Computed values

ordered SiTe<sub>0.5</sub>S<sub>1.5</sub> (#8) was studied in PET-OMat-S+D3(BJ) (machine-learned potential) (remark: doubtful: the cell and its end members may not have kept one structure), where its ΔE<sub>mix</sub> vs. Ibam SiS<sub>2</sub> and Ibam SiTe<sub>2</sub> equals 27.93 meV per atom.